Calculated properties

Crystal, Space group, Theory, Result
Zr2Cu, No. 140, r2SCAN meta-GGA, quadrupole coupling size (Cu) 7.88 MHz; highest NQR line (Cu) 3.94 MHz
CsFeAlH6, P312, r2SCAN meta-GGA, electron mass (in the ab plane) 1.1 m_e; electron mass (along c) 1.3 m_e